Task: estimate the transition-state theory on rev-vdW-DF2//r2SCAN+rVV10 result for the reaction O-H* + Mo(cht)(CO)3 → O-Mo(CO)3(cht·H)* (Mo(cht)(CO)3 = tricarbonyl(cycloheptatriene)molybdenum) at a full inhibitor layer of (dimethylamino)trimethylsilane (bound by SiMe3(NMe2) + H* → SiC3H9* + C2H7N; 2.8 per nm²), less one molecule per cell, on amorphous SiO2 with 4.1 OH per nm² (1.45 nm² cell, gas at 10 Pa) (remark: not checked against measurements; from a constrained structure, not a true saddle; one patch of a glass that a learned potential made; the product can fall back, so it assumes a further step that takes 1 s; the slab has a lower form; with estimated vibrations).
Answer: log10 of the net rate per site in s⁻¹, ignoring competing reactions (150 °C) -15.7, log10 of the net rate per site in s⁻¹, ignoring competing reactions (250 °C) -15.4 and log10 of the net rate per site in s⁻¹, ignoring competing reactions (350 °C) -15.2

Task: estimate the a collision-limit estimate on r2SCAN-D4//PBE0-D3(BJ) result for the gas-phase reaction SiMe3(OH) → SiMe2(OH) + Me (remark: not checked against measurements).
Answer: log10 of an upper bound on the high-pressure rate constant in s⁻¹ (200 °C) -20.9, log10 of an upper bound on the high-pressure rate constant in s⁻¹ (300 °C) -14.0 and log10 of an upper bound on the high-pressure rate constant in s⁻¹ (400 °C) -9.2

Q: What does RPBE//r2SCAN+rVV10 give for an inhibitor layer of diethyl disulfide (bound by Et2S2 → 2 C2H5S*) on clean Mo(110) surface (1.54 nm² cell) (remark: r2SCAN+rVV10 missed its lab check on layers' densities and losses)?
A: The saturation coverage (until sites run out or further molecules gain over 2.1 eV less than the first) is 2.0 molecules per nm².

Q: What does r2SCAN+rVV10 give for one HCl molecule in methyl-terminated OSG (SiCOH) with Me/Si ≈ 0.67 (Si₂₇C₁₈O₄₅H₅₄ cell) (at one cell's lowest site, centred 2.93 Å from the nearest atom of the undisturbed glass, closest contact H to O 1.85 Å, at rest) (remark: the glass is a bond-switching model)?
A: The Bader charge of the molecule is -0.03 e, the bond length in the molecule is 1.303 Å, the largest displacement of an atom of the glass is 0.86 Å and the strain energy of the glass is 0.06 eV.

Task: estimate the LAK ΔSCF on r2SCAN geometries result for an O atom (neighbours In at 2.10 Å (which has 6 O), In at 2.11 Å (5 O), Zn at 2.14 Å (4 O), In at 2.18 Å (4 O); 2.7 Å from the defect) at an O vacancy (charge 0; the missing O was bonded to 3 In and 1 Zn; nearest metals Zn at 1.9 Å, In at 2.0 Å, In at 2.1 Å, In at 2.3 Å and In at 3.7 Å) in In-Ga-Zn oxide (amorphous, 4:1:1 metal atomic ratio) (remark: not checked against measurements; a learned potential made the glass; it may ionize in a larger cell).
Answer: core-level O 1s binding-energy shift (relative to its element's mean in the defect-free film) 0.09 eV

Q: What does r2SCAN+rVV10 give for a single Mo adatom on fcc Co(111) (remark: this method missed its lab check on barriers)?
A: The hopping diffusion barrier in the easiest direction is 0.262 eV.

Task: estimate the r2SCAN + spin-orbit coupling + Boltzmann transport with a constant mean free path result for BaPd₂Sb₂ (space group I4/mmm, tetragonal) (r2SCAN structure) (remark: the same calculation in r2SCAN missed its lab check; without dispersion, so weakly bound layers or chains may lie too far apart).
Answer: ordinary weak-field Hall coefficient at 295 K (negative if electron-like) (field along a) 1.04 ×10⁻¹⁰ m³/C, ordinary weak-field Hall coefficient at 295 K (negative if electron-like) (field along c) -0.908 ×10⁻¹⁰ m³/C and ordinary weak-field Hall coefficient at 295 K (negative if electron-like) (averaged over directions) 0.392 ×10⁻¹⁰ m³/C

Task: estimate the DD-PBE0 on HSE06 geometries result for Si on N's site in wurtzite AlN (space group P63mc) (charge +2, spin 3/2, about C3v symmetry, nucleus: Si with 4 Al at 2.39 to 2.42 Å, part of the defect and with the most spin).
Answer: net spin on the atom (in its Voronoi cell) 1.447 electrons